crystal, system, functional, remark, ²H quadrupole coupling constant C_Q [MHz], ηQ
amorphous indium gallium zinc oxide with an atomic ratio of In:Ga:Zn = 1:4:1, "H atom (neighbours Ga at 1.66 Å (which has 5 O), Zn at 1.84 Å (4 O); nearest O at 2.49 and 2.52 Å) at interstitial H (charge -1; as H on metal; nearest metals Ga at 1.7 Å, Zn at 1.8 Å, Ga at 2.8 Å, Ga at 3.0 Å and Ga at 3.1 Å)", LAK on r2SCAN geometries, "such values missed their lab check, which had only other elements; a learned potential made the glass; usually not the lowest form at this charge", 0.049, 0.66
amorphous InZnO_x (In/Zn = 2/1), "H atom (of a hydroxyl; nearest O at 0.975 and 2.02 Å; its O has Zn at 1.96 Å (which has 4 O), In at 2.30 Å (6 O), In at 2.30 Å (5 O)) at interstitial H (charge +1; as a hydroxyl; nearest metals In at 2.6 Å, Zn at 2.6 Å, In at 2.7 Å, In at 2.7 Å and In at 3.0 Å)", HSE06 on r2SCAN geometries, "such values missed their lab check, which had only other elements; a learned potential made the glass; includes a lasting rearrangement of the glass", 0.268, 0.04
amorphous In-Zn oxide (In:Zn = 5:1), "H atom (of a hydroxyl; nearest O at 0.974 and 1.77 Å; its O has Zn at 1.97 Å (which has 5 O), In at 2.18 Å (5 O)) at interstitial H (charge -1; as a hydroxyl; nearest metals Zn at 2.5 Å, In at 2.6 Å, In at 2.6 Å, In at 2.7 Å and In at 3.1 Å)", DFT (r2SCAN), "such values missed their lab check, which had only other elements; a learned potential made the glass; it may ionize in a larger cell; metals trap two of the electrons, and in HSE06 such forms are almost never as stable as charge +1; includes a lasting rearrangement of the glass", 0.256, 0.11
amorphous InGaO_x (In/Ga = 1/1), "H atom (of a hydroxyl; nearest O at 0.994 and 1.69 Å; its O has Ga at 1.88 Å (which has 4 O), In at 2.12 Å (6 O)) at interstitial H (charge +1; as a hydroxyl; nearest metals Ga at 2.5 Å, In at 2.7 Å, In at 2.7 Å, Ga at 2.8 Å and In at 3.1 Å)", DFT (r2SCAN), "such values missed their lab check, which had only other elements; a learned potential made the glass", 0.202, 0.06
amorphous indium gallium zinc oxide with an atomic ratio of In:Ga:Zn = 5:1:6, "H atom (neighbours Ga at 1.62 Å (which has 3 O), In at 2.26 Å (4 O); nearest O at 2.62 and 2.67 Å) at an O vacancy holding one H (charge +1; as H on metal; the missing O was bonded to 3 In and 1 Ga; nearest metals Ga at 1.7 Å, In at 2.4 Å, In at 2.4 Å, In at 2.8 Å and Zn at 3.5 Å)", DFT (r2SCAN), "such values missed their lab check, which had only other elements; a learned potential made the glass", 0.070, 0.11
amorphous indium gallium zinc oxide with an atomic ratio of In:Ga:Zn = 2:3:1, "H atom (neighbours In at 1.74 Å (which has 4 O); nearest O at 2.67 and 2.84 Å) at interstitial H (charge -1; as H on metal; nearest metals In at 1.7 Å, Zn at 2.7 Å, Zn at 2.9 Å, Ga at 3.3 Å and Ga at 3.8 Å)", DFT (r2SCAN), "such values missed their lab check, which had only other elements; a learned potential made the glass; usually not the lowest form at this charge; includes a lasting rearrangement of the glass", 0.058, 0.13
amorphous indium gallium zinc oxide with an atomic ratio of In:Ga:Zn = 10:1:1, "H atom (neighbours In at 1.84 Å (which has 5 O), In at 2.24 Å (4 O); nearest O at 2.68 and 2.77 Å) at an O vacancy holding one H (charge -1; as H on metal; the missing O was bonded to 3 In; nearest metals In at 1.8 Å, In at 2.2 Å, In at 2.2 Å, In at 2.9 Å and In at 3.6 Å)", LAK on r2SCAN geometries, "such values missed their lab check, which had only other elements; a learned potential made the glass; it may ionize in a larger cell; metals trap two of the electrons, and in HSE06 such forms are almost never as stable as charge +1", 0.040, 0.50
amorphous indium gallium zinc oxide with an atomic ratio of In:Ga:Zn = 3:2:1, "H atom (neighbours Ga at 1.57 Å (which has 3 O), In at 2.15 Å (5 O); nearest O at 2.62 and 2.65 Å) at an O vacancy holding one H (charge -1; as H on metal; the missing O was bonded to 1 In and 2 Ga; nearest metals Ga at 1.8 Å, In at 2.4 Å, Ga at 2.8 Å, In at 3.4 Å and Ga at 3.5 Å)", HSE06 on r2SCAN geometries, "such values missed their lab check, which had only other elements; a learned potential made the glass; it may ionize in a larger cell; metals trap two of the electrons, and in HSE06 such forms are almost never as stable as charge +1", 0.079, 0.20